When LaPd5Sb2 (space group Immm) is calculated with DFT (r2SCAN), the La 5d partial density of states at the Fermi level per eV per La atom is 0.64, the La 4f partial density of states at the Fermi level per eV per La atom is 0.098, the Pd 4d partial density of states at the Fermi level per eV per Pd atom is 0.39, the Sb 5s partial density of states at the Fermi level per eV per Sb atom is 0.050 and the Sb 5p partial density of states at the Fermi level per eV per Sb atom is 0.62.

We ran r2SCAN shifted to the HSE06 gap on La3TiO4Cl5 (space group Pnma) and found that its refractive index n along [100] at λ = 589 nm is 1.99, its refractive index n along [010] at λ = 589 nm is 2.05 and its n (E ∥ c, λ = 589 nm) is 2.00.

When Sr8Ag2Al (space group Cm) is calculated with DFT (r2SCAN), the Sr 4d partial density of states at the Fermi level per eV per Sr atom is 0.64, the Ag 4d partial density of states at the Fermi level per eV per Ag atom is 0.021 and the Al 3p partial density of states at the Fermi level per eV per Al atom is 0.91.

When Ag3Al (space group I4/mmm) is calculated with DFT (r2SCAN), the Bader partial charge averaged over Ag sites is -0.34 e and the Bader partial charge averaged over Al sites is 1.03 e.